Calculated properties

- AlC4Mo6Ru (space group P-6m2): rev-vdW-DF2 D(E) averaged from about 0.4 eV below to about 0.4 eV above EF 0.671 states/eV per atom
- Ca3O4Ta (space group P2/c): HISS D(E) averaged from about 0.4 eV below to about 0.4 eV above EF 0.087 states/eV per atom
- CaP4Ru4Sr (space group Cmmm): DFT (LDA) D(E) averaged from about 0.4 eV below to about 0.4 eV above EF 0.310 states/eV per atom, G_Hill 82.94 GPa, E_VRH 198.3 GPa, highest zone-center phonon frequency of the computed cell 422.2 1/cm, νH 0.196, polycrystalline longitudinal elastic wave velocity vl 5.688 km s⁻¹
- InNi6Sn5 (space group R32): BEEF-vdW D(E) averaged from about 0.4 eV below to about 0.4 eV above EF 0.551 states/eV per atom
- Al5As3In2N4 (space group R3m): DFT-PBEsol D(E) averaged from about 0.4 eV below to about 0.4 eV above EF 0.246 states/eV per atom
- As3Cs4Mg2PPb2 (space group Fmm2): DFT-HSE06 D(E) averaged from about 0.4 eV below to about 0.4 eV above EF 0.179 states/eV per atom
- B4ScTi (space group P6/mmm), superlattice period 1 + 1: AM05 D(E) averaged from about 0.4 eV below to about 0.4 eV above EF 0.245 states/eV per atom
- GaIn2Mg2Ru (space group C2/m): DFT-PBEsol D(E) averaged from about 0.4 eV below to about 0.4 eV above EF 0.427 states/eV per atom, G_Hill 42.55 GPa, E_VRH 109.4 GPa, highest zone-center phonon frequency of the computed cell 280.3 1/cm, νH 0.285, polycrystalline longitudinal elastic wave velocity vl 4.682 km s⁻¹
- BaCuGe3 (space group I4mm): DFT-HSE06 D(E) averaged from about 0.4 eV below to about 0.4 eV above EF 0.197 states/eV per atom
- As4Cd3HgSb4 (space group R3m), +4.5% biaxial (0001) strain at constant perpendicular cell length: DFT-r2SCAN D(E) averaged from about 0.4 eV below to about 0.4 eV above EF 0.346 states/eV per atom, average of the two in-plane principal stresses (tension taken as positive) 2.753 GPa
- Al4IrPt4Rh (space group C2/m): r2SCAN+rVV10 D(E) averaged from about 0.4 eV below to about 0.4 eV above EF 0.226 states/eV per atom
- AsAu4Bi3Ca4 (space group Imm2): DFT-PBEsol D(E) averaged from about 0.4 eV below to about 0.4 eV above EF 0.217 states/eV per atom